TiTaGe2 (R-3m) was studied in r2SCAN, where its elastic constant C13 equals 115.6 GPa, its elastic constant C33 equals 181.9 GPa, its elastic constant C44 equals 99.94 GPa, its Drude plasma energy (mean over directions) equals 4.301 eV, its Drude plasma energy (in the basal plane) equals 4.357 eV and its Drude plasma energy (along c) equals 4.188 eV.
Within PBEsol, HgZn2S3 (mercury zinc sulfide) (I-4m2, #119) is found to have an elastic constant C13 of 62.19 GPa, an elastic constant C33 of 95.78 GPa, an elastic constant C44 of 36.04 GPa, a Poisson's ratio (Hill average) of 0.339, a longitudinal speed of sound in a polycrystal of 4.366 km/s and a transverse speed of sound in a polycrystal of 2.154 km/s.